| Crystal | Case | Functional | Remark | Result |
|---|---|---|---|---|
| clean Cu(111) | reaction [C3H7Cl2Si]* + HfCp(NMe2)3 → NMe2* + [C3H7Cl2Si]Hf(C5H5)(NMe2)2* (HfCp(NMe2)3 = (cyclopentadienyl)tris(dimethylamido)hafnium) at a full inhibitor layer of trichloro(propyl)silane (bound by Si(nPr)Cl3 → SiC3H7Cl2* + Cl*; 2.0 per nm²), 1.48 nm² surface unit cell | r2SCAN+rVV10 | an unconfirmed saddle | reacting Hf-Cl distance at the transition state 2.65 Å; reacting Hf-N distance at the transition state 3.35 Å; reacting N-Cu distance at the transition state 2.02 Å |
| clean Ru(0001) | reaction HfCl4 → HfCl3* + Cl* at a full inhibitor layer of trichloro(propyl)silane (bound by Si(nPr)Cl3 → SiC3H7Cl* + 2 Cl*; 1.3 per nm²), less one molecule per cell,, 1.57 nm² surface unit cell | r2SCAN+rVV10 | an unconfirmed saddle; the inhibitors move aside, over an unknown barrier | reacting Hf-Cl distance at the transition state 3.11 Å; reacting Hf-Ru distance at the transition state 2.49 Å; reacting Cl-Ru distance at the transition state 2.77 Å |
| clean Co(0001) | reaction HfCl4 → HfCl3* + Cl* at a full inhibitor layer of aniline (bound by aniline → C6H6N* + ½ H2; 2.0 per nm²), less one molecule per cell,, 1.47 nm² surface unit cell | r2SCAN+rVV10 | an unconfirmed saddle | reacting Hf-Cl distance at the transition state 2.95 Å; reacting Hf-Co distance at the transition state 2.86 Å; reacting Cl-Co distance at the transition state 2.55 Å |
| clean W(110) | reaction HfCl4 → HfCl3* + Cl* at a full inhibitor layer of diethyl sulfide (bound by Et2S → C2H5S* + C2H5*; 2.7 per nm²), less one molecule per cell,, 1.48 nm² surface unit cell | r2SCAN+rVV10 | - | reacting Hf-Cl distance at the transition state 4.23 Å; reacting Hf-W distance at the transition state 3.19 Å; reacting Cl-W distance at the transition state 2.53 Å |